Computed values

Q: What does DFT-PBEsol give for CsInW2O8 (P-3m1) (-2% biaxial strain in the (10-10) plane)?
A: The lowest Γ-point phonon frequency excluding acoustic modes (imaginary reported as negative) is -37.79 1/cm, the average ε∞ is 2.900 and the directionally averaged long-wavelength refractive index is 1.703.

Task: estimate the DFT-HSE06 result for Zr2WV3 (R-3m).
Answer: lowest Γ-point phonon frequency excluding acoustic modes (imaginary reported as negative) 134.8 1/cm

Task: estimate the DFT-r2SCAN result for CuAlSe2 (P42/m) (+1.5% biaxial strain in the (001) plane) (remark: doubtful: two programs disagree under PBEsol).
Answer: lowest Γ-point phonon frequency excluding acoustic modes (imaginary reported as negative) 51.33 1/cm

Task: estimate the AM05 result for spinel ZnGa2O4 (Fd-3m).
Answer: lowest Γ-point phonon frequency excluding acoustic modes (imaginary reported as negative) 124.9 1/cm